Compound; Space group; Case; Method; Remark; Result; experiment
zincblende BN; -; +1.2% uniaxial deformation along [001]; HSE06+BSE; -; refractive index at 589 nm with excitons 2.252; unstrained BN (zincblende, F-43m): refractive index 2.117 (nominally at 540-590 nm)
LaWN₂; P4/mmm, no. 123; -; TM; -; volume 14.2 Å³/atom; -
Y₂Sc₆C; Fm3̄m, no. 225; -; r2SCAN meta-GGA; -; volume 24.4 Å³/atom; -
MgScIrPt; F4̄3m, no. 216; -; r²SCAN+rVV10; -; "mean Fermi velocity 4.676 10⁵ m/s; Drude plasma energy (mean over directions) 3.501 eV; resistivity times mean free path, ρλ (mean over directions) 27.23 10⁻¹⁶ Ω m²"; -
ScInS3; P21/m; -; DFT (PBEsol); doubtful: it relaxed to a cell whose proportions differ from the given one's by over 8%; "lowest optical phonon at the zone centre (negative if imaginary) 23.78 cm⁻¹; mean electronic relative permittivity 7.639; long-wavelength refractive index (mean over directions) 2.764"; -
Cu₅Ga; Cmmm, no. 65; (001) biaxial strain, ε∥ = +2%, ε⊥ = 0; PET-OMat-S (machine-learned potential); -; "energy relative to the unstrained cell 7.535 meV/atom; mean in-plane stress, positive in tension 4.867 GPa"; -
La2NiAg; P4/mmm; -; AM05; -; "density of states within about 0.2 eV of the Fermi level 1.118 states/eV per atom; mean Fermi velocity 3.592 10⁵ m/s"; -
Sc₂TiO₅; Cmc2₁, no. 36; -; r²SCAN+rVV10; -; volume 12.4 Å³/atom; -
Zr₄RuCu; Cmmm, no. 65; -0.5% (100) biaxial strain; HSE06 hybrid DFT; -; lowest optical phonon at the zone centre (negative if imaginary) 106.4 cm⁻¹; -
ordered Hg₀.₄Zn₀.₆S₀.₆Te₀.₄; Cm, no. 8; -; PET-OMat-S (machine-learned potential); -; elastic Debye temperature 208.4 K; -
ordered Cd₀.₅Zn₀.₅S; P4̄m2, no. 115; +0.8% uniaxial deformation along [001]; HSE06 hybrid DFT; -; calculated band gap 2.35 eV; -
Mg₂PbSe₂S; C2/m, no. 12; -; DFT-LDA; -; energy of mixing from Mg2PbS3 and Mg2PbSe3 in the P-3m1 structure 3.216 meV/atom; -
Hg2Ga2S3Se; Cm; on the lattice of In2Ga2S3Se; r2SCAN meta-GGA; -; density of states within about 0.2 eV of the Fermi level 0.414 states/eV per atom; -
ordered HfGe₀.₅Si₀.₅O₄; C2/m, no. 12; -; r2SCAN meta-GGA; -; electron effective mass 0.43 m_e; -
Cu₂MgTiS₂Se₂; Fmm2, no. 42; -; r²SCAN+rVV10; -; volume 20.9 Å³/atom; -
L10 CoPt; P4/mmm; -; EAM (force field); -; lowest optical phonon at the zone centre (negative if imaginary) 171.5 cm⁻¹; -